Calculated properties

Crystal; Case; Theory; Remark; Areal density of O(film)–Pt(electrode) contacts [per nm²]; Closest O(film)···Pt(electrode) contact [angstrom]; Mean interfacial bond length between film O and electrode Pt [angstrom]; Areal density of Hf(film)–Pt(electrode) contacts [per nm²]; Closest Hf(film)···Pt(electrode) contact [angstrom]; Mean interfacial bond length between film Hf and electrode Pt [angstrom]
short-circuited Ru(0001)/Hf0.5Zr0.5O2(111)/Ru(0001) capacitor with a polar Pca2_1 film; 6 cation planes thick, ordered alloy, hcp Ru strained to fit the film, abrupt single-domain model, polarization counted from cubic fluorite, with Pt in place of the metal of the electrode's first plane at its top interface, polarized toward the top interface, at the interface that the polarization points toward; r2SCAN+rVV10; not checked against measurements; 4.4; 2.11; 2.12; 13.3; 2.94; 3.32